tetragonal KSrZrNbO6 (P4/nmm, tetragonal), +2.25% biaxial strain in the (001) plane, other dimensions held by HSE06@PBE → calculated min. direct gap 2.958 eV
orthorhombic ordered GaAs0.75Sb0.25 (Amm2, orthorhombic) by r2SCAN meta-GGA (remark: doubtful: the gap is so narrow that the bands may be crossed or inverted) → calculated min. direct gap 0.108 eV; vs experimental value: GaAs0.75Sb0.25 (alloy, F-43m): band gap 1.08 eV (film, 300 K, photoemission)